Calculated properties

With vdW-DF-C09, we obtain for Ti6In2N [P-3m1] (at 1.5 GPa) a theoretical band gap of 0.00 eV.
With PBEsol+DMFT, we obtain for IrPtNiSi₃ [Pmm2] a theoretical band gap of 0.00 eV.
With r²SCAN+rVV10, we obtain for InGeTe₄ [Cmc2₁] (at 1.5 GPa) a theoretical band gap of 0.00 eV.
With HSE06 hybrid DFT, we obtain for Y₆In₃O₂ [I4/mmm] (+2.4% biaxial strain in the (001) plane) a theoretical band gap of 0.00 eV.
With HSE12s, we obtain for CrB-type ScSi (+2% biaxial strain in the (100) plane) a theoretical band gap of 0.00 eV. Experimentally, unstrained ScSi (Cmcm) has a band gap of 0 eV (metallic, no gap).
Calculations on Pt₁₆ZrBi [C2/m] with SOGGA11 yield a theoretical band gap of 0.00 eV.
With r2SCAN meta-GGA, we obtain for Ni6InGaN [P42/mmc] a theoretical band gap of 0.00 eV.
With HSE06 hybrid DFT, we obtain for SrRuO₃ [P6₃mc] (at 10 GPa) a theoretical band gap of 0.00 eV. When SrRuO3 (phase not stated) at ambient pressure is measured, the band gap is 0 eV (metallic, no gap).
Calculations on Rb₂SiSb₂ [Ibam] (+1% biaxial strain in the (010) plane) with DD-r²SCANH yield a theoretical band gap of 1.56 eV.
With WC, we obtain for BaNiBr₆ [R3̄m] a theoretical band gap of 0.00 eV.
With DFT (PBEsol), we obtain for Mg₆Pd₂AlGa [Pmm2] a theoretical band gap of 0.00 eV.
With DFT-LDA, we obtain for MnSe2 [P-3m1] (spins parallel) a theoretical band gap of 0.00 eV.
With r2SCAN meta-GGA, we obtain for CoNiGeSi [Pm] (+1% biaxial strain in the (001) plane, other dimensions held) a theoretical band gap of 0.00 eV.
With DSH, we obtain for ordered SrSe₀.₂₅Te₀.₇₅ [Cmmm] (-2.4% uniaxial strain along [100]) a theoretical band gap of 2.87 eV.
Calculations on Co₂ZrSi₂ [I4/mmm] (-2% uniaxial strain along [100]) with HSE06 hybrid DFT yield a theoretical band gap of 0.00 eV.
With B3LYP, we obtain for Cd₂BiPO₆ [Cmc2₁] a theoretical band gap of 4.31 eV.